{"compound": "H-transfer step from adsorbed CH2CH2CHC to the Ru(0001) surface, CH2CH2CHC* → CHCH2CHC* + H*", "method": "rev-vdW-DF2", "remark": "this method missed its lab check", "transition-state energy relative to the adsorbed reactant [eV]": 0.38}